Computed values

Formula; Case; Method; Bader charge of the reacting Mo atom at the transition state [e]; Bader charge of the reacting W atom at the transition state [e]; Bader charge of the reacting C atom at the transition state [e]
bare Mo(110); reaction W(CO)6 → W(CO)5* + CO* (dissociative adsorption), 1.12 nm² cell; r²SCAN+rVV10; 0.40; 1.38; -0.11